Simulation summary

Task: estimate the r²SCAN+rVV10 result for O adatom on Cl-terminated Ge(100)-(2×1) (one Cl per dimer atom) (areal density of adsorbates: 0.78 nm⁻²) (remark: a bond of the surface opens).
Answer: shortest bond length between an O atom of the adsorbate and an Ge atom of the surface 1.78 Å